Calculated properties

monolayer MoS2 containing Cl_S substitutional defects at 1.4 nm⁻², recoil ejection of MoCl from the surface, single trajectory, E_recoil = 15.32 eV, MoCl with its bridging ligands kicked collectively along the outward normal, 5 Mo–S + 2 Cl–Mo bonds to the surface, Mo depth 1.77 Å below the top atom, cell area 1.40 nm², 0 K
functional: r2SCAN molecular dynamics
F_restoring on MoCl at t = 12.62 fs: 10.29 eV/Å
F_restoring on MoCl at t = 24.62 fs: 6.72 eV/Å
F_restoring on MoCl at t = 42.08 fs: 1.53 eV/Å
F_restoring on MoCl at t = 60.36 fs: 0.65 eV/Å
F_restoring on MoCl at t = 78.56 fs: 1.45 eV/Å
F_restoring on MoCl at t = 96.86 fs: 1.71 eV/Å

ordered Ga0.5Al0.5Sb [P-4m2], B_Sb defect, chemically ordered alloy, elemental reservoirs (Δμ_i = 0 for all species)
functional: HSE
remark: not checked against measurements
formation energy (E_F = E_g/2): 2.20 eV
lowest-formation-energy charge state at midgap: -2 e
E_form at the VBM (q = -2): 3.29 eV

hydrogenated amorphous SiC with 42 atomic percent hydrogen (simulated as Si40C44H60), reaction Si-Si + HBr → Si-Br + H-Si of one molecule with one Si-Si bond, at a representative 2.39 Å Si–Si bond, attacked Si coordinated by 1 H, 2 C and 1 Si, leaving Si by 2 C and 2 Si at 95°, 115° and 130° to the bond
functional: r2SCAN on r2SCAN+rVV10 geometries
remark: not checked against measurements; the glass is a bond-switching model
energy of the pre-reaction complex relative to the gas-phase molecule and the bare glass: 0.90 eV

wet-chemical oxidation of the Ge–Ge bond in the germanium model GeH2(GeH3)-GeH3 with aqueous H2O2 as the oxidant, 1 extra explicit H2O, etchant concentration 1 mol/L, one-step oxidative route
functional: PBE0-D3(BJ)/SMD//B3LYP-D4
remark: this method missed its lab check; the change with temperature is unreliable; another saddle is lower in this method; ωB97M-V's barriers for Ge and SiGe are far above those from measured etch rates
log10(k_Eyring/s⁻¹) per bond at 80 °C with 1 mol/L etchant: -14.5

H at the Σ11 (113)[1-10] symmetric tilt grain boundary in fcc Ag, one solute atom per 0.70 nm²
functional: r²SCAN
remark: only its sign was checked against measurements
change in ideal work of separation per segregant atom, Rice-Wang thermodynamic model, segregant at its most favourable site on either fracture surface (negative if embrittling): -0.49 eV
ΔW_sep (solute at its lowest-energy fracture-surface site): -0.11 J m⁻²

V2AlC (vanadium aluminum carbide) [P6_3/mmc], Be diffusion via vacancies, substitutional on the Al site, paired with V_Al
functional: RPBE on r2SCAN geometries
remark: the same calculation in r2SCAN missed its lab check; diffusion in real samples may be far faster
E_a for diffusion, equilibrium c_v, vs. bulk Al: 3.51 eV

clean NiSi(010) surface (indexed in Pnma with b as the shortest axis), surface Ni atom (bonded to 4 Si, and to 2 C of the adsorbate; 0.2 Å above the adsorbate-free surface's top heavy atom) beside adsorbed MgCp2 (with a ligand detached from its metal), surface coverage 0.89 nm⁻²
functional: r2SCAN on r2SCAN+rVV10 geometries
remark: the thin slab distorts; the surface is metastable, as it has a lower form; partly dissociated, with a bond stretched by over 18%; at best metastable, as a reacted form is lower
Q_Bader of Ni (ground state): -0.37 e
Bader charge of Ni with the core hole (hole charge included): -0.01 e

4H-silicon carbide [P6_3mc], Al_Si–N_C, 4H polytype, charge 0, on the Si site with 4 C at 1.88 to 1.89 Å and the C site with 4 Si at 1.88 to 1.90 Å, atom: Al with 3 C at 1.96 to 1.97 Å and 1 N at 2.00 Å, part of the defect
functional: PBEsol ΔSCF on r2SCAN geometries
remark: such values missed their lab check, which had only other elements
Al 2p XPS chemical shift vs. Al on the Si site (q = -1): 1.02 eV

Al(CH3)2 adsorbed on Al-terminated γ-TiAl(110) precovered with 3.7 CH3CH(CH3)O per nm², slab cell with a surface area of 1.37 nm²
functional: optB88-vdW//rev-vdW-DF2
remark: the same calculation in rev-vdW-DF2 missed its lab check on clean surfaces; the layer rearranges into a higher form than its reference, and a lower one may exist; the search may have missed a lower arrangement of the layer
formation energy w.r.t. Al(s) + CH4(g) + H2(g): -0.06 eV

reaction Ru(dmpd)* → Ru* + dmpd* on Ru(10-15) precovered with 13.3 O per nm², 1.35 nm² cell, dmpd: 2,4-dimethylpentadienyl
functional: harmonic transition-state theory on RPBE//rev-vdW-DF2
remark: the layer rearranges into a higher form than its reference, and a lower one may exist; the surface itself rearranges; the search may have missed a lower arrangement of the layer; only an estimate, as no saddle converged
log₁₀(k_−1/s⁻¹), reverse step, per site with θ = 1 for each reacting adsorbate, T = 300 °C: 2.5

β-Si3N4(0001) with 6.0 × 10¹⁴ OH/cm² and 6.0 × 10¹⁴ NH/cm², etch step (*N)2(*NH)Si(OH) + H2O(g) + H2O(g) → (*N)2Si(OH)2···*NH2 + H2O(g) (H2O adding across the Si-N back bond (to *NH), with a second H2O as the proton's relay), A_cell = 1.50 nm²
functional: HSE06-D3(BJ)//r2SCAN+rVV10
remark: one edge is a state of the slab's back; the surface is metastable, as it has a lower form
computed thin-slab energy gap before the reaction step, taking surface states into account: 5.02 eV
slab HOMO energy vs. vacuum before the reaction step: -7.26 eV
pre-reaction lowest unoccupied energy level of the slab with respect to vacuum: -2.24 eV
computed transition-state bandgap of the thin slab with surface states: 5.02 eV
computed thin-slab band gap including surface states after the reaction step and removal of any gaseous product: 5.02 eV
vacuum-referenced energy of the slab's highest occupied state after reaction and desorption of any volatile product: -6.77 eV

monoclinic gallium oxide, H_i–O_i, M_tot = 1 μ_B at q = 0, M_tot = 0 μ_B at q = -1, metastable state at q = -1
functional: r²SCAN
remark: one charge is never the lowest (negative U); the carrier changes its orbital on the way; such barriers missed their lab check, and real ones can be far lower
classical electron capture barrier at charge 0 from the configuration coordinate diagram: 0.05 eV
activation barrier for capture of an electron at charge 0, Marcus model: 0.01 eV

vacancy-compensated In-doped Pca2₁ ZrO2, In on 6.25% of cation sites and vacancies on 1.56% of O sites, ε = +2% (biaxial), (111) film, Zr30In2O63 SQS supercell, uniform P reversal, spacer and polar layers trading places
functional: r2SCAN+rVV10
mean displacement of the anion sublattice relative to the cation sublattice: 0.497 Å
effective charge of an anion over its travel: -1.95 e

R3m phase of InGaZnO4 with silicon impurities occupying 4% of the gallium lattice sites (4.9×10²⁰ per cm³), crystalline, Ga and Zn in distinct layers, ordered neutral dopants, lattice constants fixed at pristine r2SCAN values, SOC neglected
functional: r²SCAN
remark: the same calculation in HSE06 missed its lab check
computed E_g(charged) − E_g(neutral) for the undoped host with as many extra electrons in jellium: -0.001 eV
optical band gap widening (undoped host, same electron concentration, jellium background): 0.795 eV
conductivity effective mass of the undoped host with an equal electron concentration in jellium: 0.354 m₀
bare free-carrier plasmon energy of the impurity-free host with the same number of added electrons in jellium: 1.38 eV

MFM capacitor at 0 V (ferroelectric: Pca21 Hf0.5Zr0.5O2 (111), both electrodes: Ir (111)), 6 cation planes thick, ordered alloy, fcc Ir strained to fit the film, abrupt single-domain model, polarization counted from cubic fluorite, with 1 O removed for each outermost cation at its top interface
functional: PBEsol with a finer k-mesh on r2SCAN+rVV10 geometries
remark: not checked against measurements
excess energy of the P↑ state over the P↓ state: 0.46 J m⁻²

(110)-oriented germanium with hydrogen surface termination outside the reaction site, band of the Ge-H stretch of GeH bonded to three Ge (one mode per cell) beside the reacting site before the step SiH2Cl2(g) → SiHCl2* + H* (at two bonded surface atoms (bare Ge and bare Ge)), 1.4 nm² per periodic cell
functional: GGA-PBEsol
remark: not checked against measurements
out-of-plane IR intensity per cell: 14 km/mol

amorphous In-Ga-O with In:Ga = 1:2, Ga atom (bonded to 4 O; 3.61 Å from the defect) at an O vacancy holding one H (charge -1; as H on metal; the missing O was bonded to 3 Ga; nearest metals Ga at 1.9 Å, Ga at 2.1 Å, Ga at 2.4 Å, Ga at 2.7 Å and Ga at 3.4 Å)
functional: HSE06 on r2SCAN geometries
remark: such values missed their lab check; a learned potential made the glass; it may ionize in a larger cell; metals trap two of the electrons, and in HSE06 such forms are almost never as stable as charge +1; the sign means little, as η is near 1
⁷¹Ga quadrupole coupling C_Q (eQV_zz/h): -29.5 MHz

slab model of the tetragonal Hf0.5Zr0.5O2 (101) surface (P42/nmc, free-standing, 6 cation layers), indexed on a 3.6 × 3.6 × 5.2 Å cell, Hf and Zr in alternate planes, 1×2 cell, bare, doped with 1 Si for Hf per 90 Å² cell, dopants in the outermost cation layer at the face with the lower vacuum level before doping
functional: r2SCAN on r2SCAN+rVV10 geometries
remark: the same calculation in r2SCAN+rVV10 missed its lab check
dopant segregation energy referenced to the film's central layers (negative when segregation is favoured): -0.289 eV per Si

α-quartz SiO2(10-10) carrying 7.6 nm⁻² of vicinal silanols, Cl atom (bonded to Hf; 2.3 Å above the adsorbate-free surface's top heavy atom; one of 3 alike) of intact adsorbed HfCl4, surface coverage 0.76 nm⁻²
functional: r2SCAN on r2SCAN+rVV10 geometries
Q_Bader of Cl (ground state): -0.58 e
Bader charge of Cl with the core hole (hole charge included): 0.11 e
adsorbate Bader electron gain in the core-hole state (overstates charge transfer): 0.08
initial-state Cl 2p3/2 CLS range over like atoms (max − min): 0.10 eV

alpha-Al2O3 [R-3c], Be on Al's site, charge +2, C3 symmetry
functional: r²SCAN
remark: the ground state's spin is unsure
mean Be–O distance (defect Be to 3 O neighbours): 1.582 Å
net spin magnetic moment: 3 μ_B

Ta2N (ditantalum nitride) [P-31m], Br_i defect, at 1 bar Br2, assuming no compound formation
functional: RPBE on rescaled r2SCAN geometries
remark: not checked against measurements; the lowest interstitial has a host atom off its site, which may take a high barrier to reach; in the undisturbed crystal it would dissolve less, bind to vacancies more strongly and perhaps move faster; the small cell strains the interstitial, raising its energy
log10 of the equilibrium concentration of dissolved Br in atoms per host atom at 100 °C: -111.6
log10 of the equilibrium concentration of dissolved Br in atoms per host atom at 400 °C: -64.0
log10 of the equilibrium concentration of dissolved Br in atoms per host atom at 800 °C: -42.0

gaseous SnH3(iPr), name: trihydrido(isopropyl)tin
functional: G0W0@ωB97X-D3(BJ)//ωB97X-D3(BJ)
remark: not checked against measurements
ionisation energy of occupied level 2, counted from the highest, degenerate levels grouped: 11.5 eV
ionisation energy of occupied level 3, counted from the highest, degenerate levels grouped: 12.4 eV
ionisation energy of occupied level 4, counted from the highest, degenerate levels grouped: 12.4 eV
ionisation energy of occupied level 5, counted from the highest, degenerate levels grouped: 13.8 eV
ionisation energy of occupied level 6, counted from the highest, degenerate levels grouped: 14.3 eV
ionisation energy of occupied level 7, counted from the highest, degenerate levels grouped: 14.8 eV

the reaction CH2CH(O)CCH* → CHCCH(CH)O* + H* on Rh(100)
functional: harmonic transition-state theory on rev-vdW-DF2
remark: this method missed its lab check on barriers
lg(k_fwd/s⁻¹) at 200 °C: 9.3
lg(k_fwd/s⁻¹) at 300 °C: 9.9
lg(k_fwd/s⁻¹) at 400 °C: 10.4
log₁₀(k_−1/s⁻¹), reverse step, per site with θ = 1 for each reacting adsorbate, T = 300 °C: 8.5

pristine Al(111), ordered monolayer of the thiol C10H5F17S (R-SH → RS* + ½ H2, R = 1H,1H,2H,2H-perfluorodecyl)
functional: optB88-vdW on rev-vdW-DF2 geometries
remark: not checked against measurements; a thicker slab binds a little more weakly; a small difference, which magnifies errors
ΔE_rxn per additional molecule for a coverage change from 2.42 to 2.90 nm⁻² (exothermic if negative): -2.2 eV
ΔE_rxn per additional molecule for a coverage change from 2.90 to 3.63 nm⁻² (exothermic if negative): -2.5 eV